Within LDA, Rb2ZrBrCl5 (space group I4mm) is found to have a mh* (harmonic average over directions) of 0.967 m_0.
Within PBEsol, SrAu2SiTe3Se (space group P1) is found to have a mh* (harmonic average over directions) of 0.441 m_0, an isotropic shear modulus μ (Hill approximation) of 8.27 GPa, a Hill-averaged Young's modulus of 22.42 GPa, a highest Γ-point phonon frequency of the simulation cell of 377.3 cm^-1, a polycrystalline Poisson's ratio ν (Hill average) of 0.355 and a polycrystalline P-wave velocity of 2.310 km s⁻¹.
Within MS2, ordered Cs0.5Rb0.5LiCdTe2 (space group C222) is found to have a mh* (harmonic average over directions) of 0.591 m_0.
Within r2SCAN+rVV10, GeBiSbTe4 (space group P21/m) is found to have a mh* (harmonic average over directions) of 0.126 m_0 and an energy relative to the composition-weighted average of GeBi2Te4 and GeSb2Te4 in their R-3m forms of 0.068 meV atom⁻¹.
Within PBEsol, LiScIrSb (space group F-43m) is found to have a mh* (harmonic average over directions) of 0.333 m_0, an isotropic shear modulus μ (Hill approximation) of 68.79 GPa, a Hill-averaged Young's modulus of 175.8 GPa, an elastic tensor component C11 of 187.2 GPa and an elastic tensor component C12 of 104.1 GPa.
Within r2SCAN, Mg3BeC2 (space group Pn-3m) (remark: doubtful) is found to have a mh* (harmonic average over directions) of 0.375 m_0.
Within r2SCAN, MgPb4Se5 (space group C2/m) is found to have a mh* (harmonic average over directions) of 0.195 m_0.
Mg3Sn5O8 (space group P4mm) was studied in HSE06, where its mh* (harmonic average over directions) equals 1.450 m_0.
Rb2Cd2SSe2 (space group C2/m) was studied in r2SCAN (remark: doubtful), where its mh* (harmonic average over directions) equals 0.764 m_0.
SiS2 (silicon disulfide) (space group P42/nmc) was studied in HSE06+D3(BJ), where its mh* (harmonic average over directions) equals 0.883 m_0.
Ag2In2GeO6 (space group C2/m) was studied in TASK, where its mh* (harmonic average over directions) equals 1.765 m_0.
ordered W0.5Mo0.5SeTe (space group Cm) was studied in rVV10, where its mh* (harmonic average over directions) equals 1.487 m_0, its isotropic shear modulus μ (Hill approximation) equals 26.57 GPa, its Hill-averaged Young's modulus equals 66.07 GPa and its polycrystalline Poisson's ratio ν (Hill average) equals 0.243.
Within PBEsol, ordered K0.5Na0.5LaSn2O6 (space group I4/mmm) (remark: doubtful) is found to have a mh* (harmonic average over directions) of 1.867 m_0.
ordered Ba0.125Sr0.125Ca0.75Se (space group Imm2) was studied in PBEsol, where its mh* (harmonic average over directions) equals 0.409 m_0 and its energy relative to the composition-weighted average of BaCa3Se4 and SrCa3Se4 in their Imma forms equals 3.818 meV atom⁻¹.
Within LDA, InSnI3 (space group C2/m) is found to have a mh* (harmonic average over directions) of 0.572 m_0.
Al2Ga4NP3As2 (space group Pm) was studied in mTASK, where its mh* (harmonic average over directions) equals 0.224 m_0.